Simulation summary

Compound; Symmetry; System; Method; Remark; Result
tetragonal WRu4Al3; P4/mmm; -; DFT-LDA; -; DOS within ~0.2 eV of E_F 0.346 states/eV per atom
hexagonal YAgSi; P-6m2; -; AM05; -; "DOS within ~0.2 eV of E_F 0.481 states/eV per atom; ⟨v_F⟩ 5.389 10⁵ m/s"
tetragonal Ca3Ag2Ge; P4/mmm; -; r2SCAN meta-GGA; -; "DOS within ~0.2 eV of E_F 0.467 states/eV per atom; direction-averaged ω_p 5.558 eV; in-plane Drude plasma frequency 6.223 eV; intraband plasma energy for polarisation parallel to the c axis 3.903 eV; product of resistivity and electron mean free path, averaged over directions 13.00 10⁻¹⁶ Ω m²; basal-plane resistivity scaling figure of merit (ρ_0λ) 10.12 10⁻¹⁶ Ω m²"
tetragonal HfPtPdZn; I-4m2; -; revTPSS; -; "DOS within ~0.2 eV of E_F 0.335 states/eV per atom; ⟨v_F⟩ 2.683 10⁵ m/s"
B19 TiPd; Pmma; -; DFT (PBEsol); -; "DOS within ~0.2 eV of E_F 1.178 states/eV per atom; ⟨v_F⟩ 2.967 10⁵ m/s"
tetragonal SrZn2InSi; I4mm; -; DFT-LDA; -; DOS within ~0.2 eV of E_F 0.233 states/eV per atom
orthorhombic Y2Ru2Zn; Immm; +2.4% [010]/[100] shear strain; HSE06 hybrid DFT; -; "DOS within ~0.2 eV of E_F 0.454 states/eV per atom; strain energy 1.564 meV/atom; shear stress 1.046 GPa"
CePdBi; P63/mmc; -; HISS; -; "DOS within ~0.2 eV of E_F 0.127 states/eV per atom; spin polarization P close to the Fermi level 72.12 %; maximum spin magnetic moment on a single atom 1.019 μB"
orthorhombic Ta3WCo2; Fmm2; (001) in-plane biaxial strain of -1.5%; r2SCAN+rVV10; -; "DOS within ~0.2 eV of E_F 0.794 states/eV per atom; strain energy 7.515 meV/atom; mean in-plane stress (negative in compression) -5.570 GPa"
L12 Ni3Sn; Pm-3m; (001) in-plane biaxial strain of +1.5%; HSE12; -; "DOS within ~0.2 eV of E_F 0.283 states/eV per atom; ⟨v_F⟩ 3.035 10⁵ m/s; strain energy 4.346 meV/atom; mean in-plane stress (negative in compression) 3.650 GPa"
orthorhombic Ta3MoSi2; Cmmm; -; r2SCAN+SOC; -; DOS within ~0.2 eV of E_F 0.535 states/eV per atom
tetragonal Al4Si; I4/m; -; DFT (PBEsol); -; DOS within ~0.2 eV of E_F 0.396 states/eV per atom
tetragonal Ag4SnSb; P4/mmm; (110) in-plane biaxial strain of +0.5%; OFR2; -; "DOS within ~0.2 eV of E_F 0.337 states/eV per atom; strain energy 0.277 meV/atom; mean in-plane stress (negative in compression) 0.482 GPa"
cubic FeSi2; Fm-3m; (111) in-plane biaxial strain of -1%; r2SCAN meta-GGA; -; "DOS within ~0.2 eV of E_F 0.829 states/eV per atom; ⟨v_F⟩ 4.257 10⁵ m/s; strain energy 1.554 meV/atom; mean in-plane stress (negative in compression) -1.976 GPa"
4H-Ag; P63/mmc; +1.2% strain applied along the [11-20] axis; DFT (PBEsol); -; "DOS within ~0.2 eV of E_F 0.274 states/eV per atom; ⟨v_F⟩ 13.48 10⁵ m/s; strain energy 0.786 meV/atom; longitudinal stress in uniaxial tension (+) or compression (−) 1.230 GPa"
orthorhombic Ti2AuB2; Cmmm; -; rev-vdW-DF2; -; DOS within ~0.2 eV of E_F 0.408 states/eV per atom
hexagonal NiTaP2; P63/mmc; -; optB88-vdW; -; DOS within ~0.2 eV of E_F 0.443 states/eV per atom
tetragonal TiGe; P4/mmm; -; HSE06 hybrid DFT; -; DOS within ~0.2 eV of E_F 0.503 states/eV per atom
trigonal Cu2HfP2; P-3m1; -; DFT (PBEsol); -; DOS within ~0.2 eV of E_F 0.130 states/eV per atom
BaTeSe2; P4mm; +2% biaxial strain in the (001) plane, other dimensions held; DFT (PBEsol); doubtful: the k-points may have missed a band edge, or a crossing of bands; DOS within ~0.2 eV of E_F 0.071 states/eV per atom
HfTiGe4; Amm2; +1.2% biaxial strain in the (001) plane; r2SCAN meta-GGA; -; "DOS within ~0.2 eV of E_F 0.306 states/eV per atom; strain energy 3.806 meV/atom; mean in-plane stress (negative in compression) 2.848 GPa"
cubic Ni2AgZn; Fm-3m; pressurized to 16 GPa; r2SCAN meta-GGA; -; DOS within ~0.2 eV of E_F 0.275 states/eV per atom
hexagonal Cr2N; -; -; rSCAN; -; DOS within ~0.2 eV of E_F 0.999 states/eV per atom
rhombohedral Na2MoBr6; R-3; -4.5% strain applied along the [11-20] axis; DFT-LDA; -; "DOS within ~0.2 eV of E_F 0.607 states/eV per atom; spin polarization P close to the Fermi level 100 %; maximum spin magnetic moment on a single atom 1.665 μB"
tetragonal Pt2Pd3; I4/mmm; (110) in-plane biaxial strain of +1.5%, no out-of-plane cell relaxation; rev-vdW-DF2; -; DOS within ~0.2 eV of E_F 2.009 states/eV per atom
trigonal YCu3Sb2; P-3m1; -; r2SCAN meta-GGA; -; DOS within ~0.2 eV of E_F 0.094 states/eV per atom
3R-TaS2; R3m; -2% biaxial strain in the (0001) plane; MS-PBEl; -; "DOS within ~0.2 eV of E_F 0.709 states/eV per atom; ⟨v_F⟩ 2.847 10⁵ m/s"
orthorhombic Au4AgSn3; Pmm2; -; DFT-LDA; -; DOS within ~0.2 eV of E_F 0.389 states/eV per atom
rutile CrO2; P42/mnm; -; DFT (PBEsol); not the ground state; "DOS within ~0.2 eV of E_F 0.718 states/eV per atom; maximum spin magnetic moment on a single atom 1.476 μB"
rhombohedral ordered AgGa1.5Al1.5; R32; -; r2SCAN+SOC; -; DOS within ~0.2 eV of E_F 0.307 states/eV per atom
MnP-type PdSi; Pnma; under uniaxial strain of -3.6% in the [001] direction, other dimensions fixed; LAK; -; DOS within ~0.2 eV of E_F 0.260 states/eV per atom
orthorhombic Rh2Sn3Pb; Fmm2; pressurized to 12 GPa; DFT (PBEsol); -; DOS within ~0.2 eV of E_F 0.365 states/eV per atom